- Co2PdSn4 (R-3m), biaxially strained by +2.25% in the (0001) plane: MACE-MPA-0 (machine-learned potential) lowest optical phonon at the zone centre (negative if imaginary) 73.05 cm⁻¹
- Rb2MgI4 (I4/mmm), on the lattice of Cs2MgI4: HSE06 hybrid DFT calculated smallest direct gap 3.700 eV